When half-Heusler NbCoSn is calculated with r2SCAN, the mean Nb Bader volume is 15.5 Å^3, the mean Co Bader volume is 15.5 Å^3 and the mean Sn Bader volume is 21.1 Å^3.

We ran r2SCAN on hexagonal La₃Pt₂Ga₃ in P6̄2m and found that its mean La Bader volume is 21.8 Å^3, its mean Pt Bader volume is 26.6 Å^3 and its mean Ga Bader volume is 24.7 Å^3.

When NbMn4P2 in P42/mnm is calculated with r2SCAN, the mean Nb Bader volume is 14.2 Å^3, the mean Mn Bader volume is 10.4 Å^3 and the mean P Bader volume is 15.7 Å^3.

We ran r2SCAN on orthorhombic Ca₃Ag₂Ga₉ in Immm and found that its mean Ca Bader volume is 13.8 Å^3, its mean Ag Bader volume is 21.1 Å^3 and its mean Ga Bader volume is 20.6 Å^3.

We ran r2SCAN on tetragonal Zr₄CoAl in P4/mcc and found that its mean Zr Bader volume is 19.1 Å^3, its mean Co Bader volume is 19.6 Å^3 and its mean Al Bader volume is 22.7 Å^3.

We ran r2SCAN+rVV10 on monoclinic Ba₄IrBr₄ in C2/m and found that its mean Ba Bader volume is 29.4 Å^3, its mean Ir Bader volume is 44.2 Å^3 and its mean Br Bader volume is 39.4 Å^3.

When rhombohedral VP₂Se₆ in R3 is calculated with r2SCAN+rVV10, the mean V Bader volume is 10.5 Å^3, the mean P Bader volume is 14.9 Å^3 and the mean Se Bader volume is 30.0 Å^3.

When cubic YScRuIr in F4̄3m is calculated with r2SCAN, the mean Y Bader volume is 13.2 Å^3, the mean Sc Bader volume is 10.3 Å^3, the mean Ru Bader volume is 22.5 Å^3 and the mean Ir Bader volume is 26.1 Å^3.